{"compound": "hydroxylated monoclinic HfO2(-111) surface (2.3 terminal OH/nm², 2.3 bridging OH/nm²)", "system": "surface Hf atom (bonded to 6 O, and to N of the adsorbate; 1.8 Å below the adsorbate-free surface's top heavy atom; one of 2 alike) beside the adsorbed product of the step O-Hf(C5H5)(NMe2)2* + O3 → O-Hf(NMe2)2(C5H5O3)* (earlier: HfCp(NMe2)3 binds at O-H and loses NMe2 as HNMe2), coverage 0.76 per nm²", "method": "r2SCAN+rVV10", "remark": "the product may have lower forms", "smallest bonded Hf–O distance [angstrom]": 2.09, "maximum bond distance r_max(Hf–O) [angstrom]": 2.28, "Hf(surface)-N(adsorbate) bond distance [angstrom]": 2.36}
{"compound": "α-cristobalite SiO2(101) with 4.9 single silanols per nm²", "system": "Hf atom (in CHCl2HfO2; bonded to 2 O and 2 Cl, and to 2 O of the surface) of the adsorbed product of the step O-HfCl3* + HCOOH → O-HfCl2(O2CH)* + HCl (earlier: HfCl4 binds at O-H and loses Cl as HCl), coverage 0.61 per nm²", "method": "r2SCAN+rVV10", "remark": "the product may have lower forms", "smallest bonded Hf–O distance [angstrom]": 2.19, "maximum bond distance r_max(Hf–O) [angstrom]": 2.27, "smallest bonded Hf–Cl distance [angstrom]": 2.33, "maximum bond distance r_max(Hf–Cl) [angstrom]": 2.37, "closest Hf–O contact distance to the surface [angstrom]": 1.93, "longest Hf–O bond length to the surface [angstrom]": 2.36}